DFT results

When Sr2Pd4As3 (I-4m2, No. 119) is calculated with PET-OMat-S (machine-learned potential), the formation energy per atom is -0.8 eV per atom.

When CdCN2 (R-3m, No. 166) (under biaxial strain of -0.8% in the (0001) plane) is calculated with vdW-DF-cx, the ΔE vs. the undeformed cell is 0.699 meV/atom and the ⟨σ∥⟩ (tension positive) is -1.104 GPa.